harmonic transition-state theory on r2SCAN+rVV10//rev-vdW-DF2 predicts that the reaction Rh(EtCp)(chd)* → Rh(cyclo[C(CHCH3)CHCHCHCH])(chd)* + H* on Rh(111) precovered with 7.6 CO per nm² (1.57 nm² cell, chd: 1,3-cyclohexadiene) (remark: the same calculation in rev-vdW-DF2 missed its lab check on clean surfaces' barriers; any barrier to entering the layer is left out; the slab's lower magnetic state isn't used; may be too fast, as any rise to the separated fragments isn't counted) has a log₁₀ of the reaction probability per gas-surface collision at 300 °C, without blocking by the layer of 0.0.
r²SCAN predicts that an O atom (bonded to 1 In and 2 Ga; 3.06 Å from the defect) at an O vacancy (charge +2; the missing O was bonded to 1 In and 2 Ga; nearest metals Ga at 2.2 Å, In at 2.3 Å, Ga at 2.7 Å, Ga at 2.9 Å and Ga at 3.3 Å) in amorphous indium gallium oxide with an atomic In:Ga ratio of 1:5 (remark: such values missed their lab check; a learned potential made the glass) has a NQCC C_Q for ¹⁷O of 6.63 MHz and an asymmetry η_Q of the quadrupole coupling tensor of 0.24.
rev-vdW-DF2//r2SCAN+rVV10 gives the reaction Hf* + 4 F* + 3 Ga(NMe2)3(g) → Hf vacancy + HfF(NMe2)3(g) + 3 GaF(NMe2)2(g) at a top Hf atom (originally bonded to 6 F) on HfF4 in amorphous form (A = 1.39 nm² per surface cell) (remark: r2SCAN+rVV10 missed its lab check on which materials etch; one site of one small amorphous model) a ΔE_rxn per atom removed (overall reaction) of 3.45 eV.
PBE0-D3(BJ)/SMD//B3LYP-D4 gives the aqueous Si-O bond scission in Si(NH2)3-OSiH3, a silicon oxynitride cluster, by HF in the presence of HCl (with 3 extra waters treated explicitly, 1 mol L⁻¹ preassembled etchant, via an associative path other than the lowest path identified) (remark: this method missed its lab check) a ΔG‡(25 °C, largest rise from reactants or any earlier minimum) of 99.7 kJ mol⁻¹.
TASK gives near-interfacial V_O in an amorphous ZrO2/Al2O3 bilayer, both layers amorphous (a-Al2O3 side of interface 1, d = 0.1 Å) (remark: one site in one model; one charge is only metastable; the same calculation in HSE06 missed its lab check) a (-1/-2) charge transition level above the VBM of amorphous ZrO2 of 4.93 eV.
HSE06 on r2SCAN geometries gives an O atom (bonded to 1 Ga and 3 Zn; 1.93 Å from the defect) at an O vacancy (charge +2; the missing O was bonded to 1 Ga and 2 Zn; nearest metals Zn at 1.9 Å, Ga at 2.4 Å, Zn at 2.4 Å, Ga at 2.7 Å and Zn at 2.8 Å) in amorphous gallium zinc oxide with an atomic Ga:Zn ratio of 1:1 (remark: such values missed their lab check; a learned potential made the glass) a NQCC C_Q for ¹⁷O of 2.39 MHz.
DD-r2SCAN gives a Re substitutional on Al (ReAl) in alpha-Al2O3 in R-3c (spin state with total moment 1 μB for defect charge -3 and 0 μB for defect charge -4) (remark: one charge is never the lowest (negative U); an unsure charge correction; such values missed their lab check) a PL FWHM (0 K, hole capture, initial charge -4) of 0.53 eV.
r2SCAN ΔSCF on r2SCAN+rVV10 geometries gives a C atom (bonded to 3 H and Hf, and to 2 Ru of the surface) of intact adsorbed HfCp2Me2 on bare Ru(0001) (coverage 0.99 per nm²) (remark: its lab check passed, but had no case like this; partly dissociated, with a bond stretched by over 18%) a C 1s core-level binding energy (CLBE, Fermi-level reference, aligned to one measured peak) of 284.71 eV.